First-principles data

Within ωB97M-V//r²SCAN+rVV10, the reaction [C5H7O2]* + Ti(NMe2)4 → NMe2* + [C5H7O2]Ti(NMe2)3 (Ti(NMe2)4 = tetrakis(dimethylamido)titanium) at a full inhibitor layer of acetylacetone (enol) (bound by Hacac + NH2* → C5H7O2* + NH3; 3.4 per nm²), less one molecule per cell, on amorphous Si3N4 with 4.3 NH2 and 4.3 NH per nm² (1.16 nm² cell) (remark: not checked against measurements; from a constrained structure, not a true saddle; its edge-sharing tetrahedra may be unusually reactive; one patch of a glass that a learned potential made; the slab has a lower form) is found to have a ΔE‡ relative to the separated reactants of 3.18 eV and an activation energy E$_a$ referenced to the adsorbed state of 3.82 eV. The reaction HfCp2Cl2 → Hf(C5H5)2Cl* + Cl* (HfCp2Cl2 = dichlorobis(cyclopentadienyl)hafnium) at a full inhibitor layer of aniline (bound by aniline → C6H6N* + ½ H2; 1.9 per nm²), less one molecule per cell, on bare Ru(0001) (1.57 nm² cell) was studied in r²SCAN+rVV10 (remark: not checked against measurements; an unconfirmed saddle), where its ΔE‡ relative to the separated reactants equals -1.67 eV, its activation energy E$_a$ referenced to the adsorbed state equals 0.01 eV and its transition-state energy difference between the inhibited and uninhibited surfaces (inhibited − uninhibited, each at its best site) equals 0.58 eV. The reaction MoCp2H2 → MoH(C5H5)2* + H* (MoCp2H2 = bis(cyclopentadienyl)dihydridomolybdenum) at a full inhibitor layer of acetic acid (bound by AcOH → C2H3O* + O* + ½ H2; 3.9 per nm²) on bare Mo(110) (1.54 nm² cell) was studied in rev-vdW-DF2//r²SCAN+rVV10 (remark: not checked against measurements; a higher saddle may lie on the way; a spectator ligand has slipped on or left its metal), where its ΔE‡ relative to the separated reactants equals 0.17 eV, its activation energy E$_a$ referenced to the adsorbed state equals 0.14 eV and its transition-state energy difference between the inhibited and uninhibited surfaces (inhibited − uninhibited, each at its best site) equals 3.08 eV. The reaction O-H* + Ru(EtCp)2 → O-Ru(EtCp)* + EtCpH (Ru(EtCp)2 = bis(ethylcyclopentadienyl)ruthenium) at a full inhibitor layer of HCOOH (bound by HCOOH + OH* → CHO2* + H2O; 4.1 per nm²), less one molecule per cell, on amorphous SiO$_2$ with 4.1 OH/nm² (lateral cell area: 1.45 nm²) was studied in rev-vdW-DF2//r²SCAN+rVV10 (remark: not checked against measurements; from a constrained structure, not a true saddle; one patch of a glass that a learned potential made; the slab has a lower form), where its ΔE‡ relative to the separated reactants equals 2.07 eV and its activation energy E$_a$ referenced to the adsorbed state equals 2.82 eV. Within optB88-vdW//r²SCAN+rVV10, the reaction O-H* + Ru(tmm)(CO)3 → O-Ru(CO)3(tmm·H)* (Ru(tmm)(CO)3 = tricarbonyl(trimethylenemethane)ruthenium) at a full inhibitor layer of aniline (bound by aniline + OH* → C6H6N* + H2O; 4.2 per nm²), less one molecule per cell, on native copper oxide modeled as Cu$_2$O(100) with 5.6 bridging OH nm⁻² (lateral cell area: 1.43 nm²) (remark: not checked against measurements; from a constrained structure, not a true saddle) is found to have a ΔE‡ relative to the separated reactants of 1.10 eV, an activation energy E$_a$ referenced to the adsorbed state of 1.94 eV and a transition-state energy difference between the inhibited and uninhibited surfaces (inhibited − uninhibited, each at its best site) of 0.93 eV. The reaction MoCl5 → MoCl4* + Cl* at a full inhibitor layer of butyl(dimethylamino)dimethylsilane (bound by SiMe2(nBu)(NMe2) + H* → SiC6H15* + C2H7N; 2.7 per nm²), less one molecule per cell, on amorphous Al$_2$O$_3$ with 7.2 OH/nm² (lateral cell area: 1.11 nm²) was studied in r²SCAN+rVV10 (remark: not checked against measurements; an unconfirmed saddle; one patch of a glass that a learned potential made; the reference layer relaxed to a lower form; the slab has a lower form), where its ΔE‡ relative to the separated reactants equals -0.10 eV, its activation energy E$_a$ referenced to the adsorbed state equals 1.12 eV and its transition-state energy difference between the inhibited and uninhibited surfaces (inhibited − uninhibited, each at its best site) equals 1.66 eV. The reaction O-H* + Ru(EtCp)2 → O-Ru(EtCp)* + EtCpH (Ru(EtCp)2 = bis(ethylcyclopentadienyl)ruthenium) at a full inhibitor layer of trimethoxy(propyl)silane (bound by Si(nPr)(OMe)3 + H* → SiC5H13O2* + CH4O; 2.3 per nm²), less one molecule per cell, on hydroxylated m-ZrO$_2$($\bar{1}$11) surface (4.5 bridging OH/nm²) (lateral cell area: 1.33 nm²) was studied in ωB97M-V//r²SCAN+rVV10 (remark: not checked against measurements), where its ΔE‡ relative to the separated reactants equals 1.96 eV, its activation energy E$_a$ referenced to the adsorbed state equals 3.35 eV, its transition-state energy difference between the inhibited and uninhibited surfaces (inhibited − uninhibited, each at its best site) equals 0.95 eV, its energy change of reaction from isolated reactants to adsorbed products equals 1.38 eV and its reaction energy including product desorption, relative to the separated reactants equals 1.10 eV. Within optB88-vdW//r²SCAN+rVV10, the reaction Hf(NEtMe)4 → Hf(NEtMe)3* + NEtMe* (Hf(NEtMe)4 = tetrakis(ethylmethylamido)hafnium) at a full inhibitor layer of acetylacetone (enol) (bound by Hacac → C5H7O2* + ½ H2; 2.7 per nm²), less one molecule per cell, on bare Cu(111) surface (lateral cell area: 1.48 nm²) (remark: not checked against measurements; an unconfirmed saddle; the inhibitors move aside, over an unknown barrier) is found to have a ΔE‡ relative to the separated reactants of 0.01 eV, an activation energy E$_a$ referenced to the adsorbed state of 1.45 eV and a transition-state energy difference between the inhibited and uninhibited surfaces (inhibited − uninhibited, each at its best site) of 1.11 eV. Within r²SCAN+rVV10, the reaction Mo(cht)(CO)3 → Mo(cht)(CO)2* + CO* (Mo(cht)(CO)3 = tricarbonyl(cycloheptatriene)molybdenum) at a full inhibitor layer of acetic acid (bound by AcOH → C2H3O2* + ½ H2; 5.6 per nm²), less one molecule per cell, on pristine (100) surface of TiN (lateral cell area: 1.78 nm²) (remark: not checked against measurements; a higher saddle may lie on the way; from a constrained structure, not a true saddle) is found to have a ΔE‡ relative to the separated reactants of -0.21 eV, an activation energy E$_a$ referenced to the adsorbed state of 0.95 eV and a transition-state energy difference between the inhibited and uninhibited surfaces (inhibited − uninhibited, each at its best site) of 0.85 eV. Within PBE0-D3(BJ) on r²SCAN+rVV10 geometries, the reaction Si-O + HBr → Si-Br + H-O of one molecule with one Si-O bond in organosilicate glass (SiCOH) with 25% of its bridges as Si-CH$_2$-Si (Si$_{32}$C$_{16}$O$_{48}$H$_{32}$ model) (at a typical Si–O–Si linkage of 136°, breaking bond 1.62 Å, target Si bonded to 4 O, leaving O to 2 Si) (remark: barely checked against measurements; the glass is a bond-switching model; probably about 0.2 eV too low, to judge by coupled cluster on molecules; the attacked bond doesn't fully break) is found to have a relative TS energy ΔE$_{TS}$ (w.r.t. the gas-phase reactant and guest-free glass) of 1.34 eV and a barrier height from the molecule's lowest-energy configuration adjacent to the bond of 1.04 eV. Within rev-vdW-DF2//r²SCAN+rVV10, the reaction O-H* + HfI4 → O-HfI3* + HI at a full inhibitor layer of bis(dimethylamino)dimethylsilane (bound by SiMe2(NMe2)2 + H* → SiC4H12N* + C2H7N; 1.7 per nm²) on amorphous HfO$_2$ with 6.7 OH/nm² (lateral cell area: 1.19 nm²) (remark: not checked against measurements; an unconfirmed saddle; one patch of a glass that a learned potential made; other bonds change too) is found to have a ΔE‡ relative to the separated reactants of -0.62 eV and a transition-state energy difference between the inhibited and uninhibited surfaces (inhibited − uninhibited, each at its best site) of 1.11 eV. Within HSE06-D3(BJ)//r²SCAN+rVV10, the reaction [C5H7O2]* + Hf(NMe2)4 → NMe2* + [C5H7O2]Hf(NMe2)3* (Hf(NMe2)4 = tetrakis(dimethylamido)hafnium) at a full inhibitor layer of acetylacetone (enol) (bound by Hacac + OH* → C5H7O2* + H2O; 3.1 per nm²), less one molecule per cell, on amorphous Ta$_2$O$_5$ with 4.7 OH/nm² (lateral cell area: 1.27 nm²) (remark: not checked against measurements; from a constrained structure, not a true saddle; one patch of a glass that a learned potential made; the slab has a lower form) is found to have a ΔE‡ relative to the separated reactants of -0.94 eV. Within rev-vdW-DF2 on r²SCAN+rVV10 geometries, the reaction Si-N + H2 → Si-H + H-N of one molecule with one Si-N bond in silicon-rich hydrogenated amorphous silicon nitride (SiN:H) with 13% H (modelled as Si52N56H16) (at one 1.71 Å bond picked as typical, with the attacked Si bonded to 4 N, and the leaving N to 3 Si at angles of 105° and 117° to the bond) (remark: barely checked against measurements; the glass is a bond-switching model; other bonds change too; probably about 0.2 eV too low, to judge by coupled cluster on molecules; the attacked bond doesn't fully break) is found to have a relative TS energy ΔE$_{TS}$ (w.r.t. the gas-phase reactant and guest-free glass) of 2.27 eV and a barrier height from the molecule's lowest-energy configuration adjacent to the bond of 2.34 eV. The reaction O-H* + MoO2(acac)2 → O-MoO2(acac)* + Hacac (MoO2(acac)2 = bis(acetylacetonato)dioxomolybdenum) on amorphous TiO2 with 4.1 OH per nm² (1.46 nm² cell) was studied in HSE06-D3(BJ)//r²SCAN+rVV10 (remark: r2SCAN+rVV10 missed its lab check on barriers; a lower path may exist; one patch of a glass that a learned potential made; the saddle may be that of another motion), where its ΔE‡ relative to the separated reactants equals -1.08 eV. The reaction Hf(NEtMe)4 → C12H31HfN4* + H* (by C-H scission; Hf(NEtMe)4 = tetrakis(ethylmethylamido)hafnium) at a full inhibitor layer of bis(dimethylamino)dimethylsilane (bound by SiMe2(NMe2)2 → SiC4H12N* + C2H6N*; 1.3 per nm²), less one molecule per cell, on bare W(110) surface (lateral cell area: 1.48 nm²) was studied in r²SCAN+rVV10 (remark: not checked against measurements), where its ΔE‡ relative to the separated reactants equals -1.86 eV, its activation energy E$_a$ referenced to the adsorbed state equals 0.42 eV, its transition-state energy difference between the inhibited and uninhibited surfaces (inhibited − uninhibited, each at its best site) equals 1.55 eV and its energy change of reaction from isolated reactants to adsorbed products equals -3.11 eV. The reaction Si-O + H2O → Si-OH + H-O of one molecule with one Si-O bond in Si$_{22}$C$_{22}$O$_{33}$H$_{66}$ supercell representing low-k OSG (SiCOH) with one terminal methyl per Si (for one representative 1.63 Å Si–O bond, attacked Si coordinated by 3 O and 1 C, leaving O by 2 Si, Si–O–Si angle 130°) was studied in r²SCAN on r²SCAN+rVV10 geometries (remark: barely checked against measurements; the glass is a bond-switching model; probably about 0.2 eV too low, to judge by coupled cluster on molecules), where its relative TS energy ΔE$_{TS}$ (w.r.t. the gas-phase reactant and guest-free glass) equals 1.38 eV and its barrier height from the molecule's lowest-energy configuration adjacent to the bond equals 1.67 eV.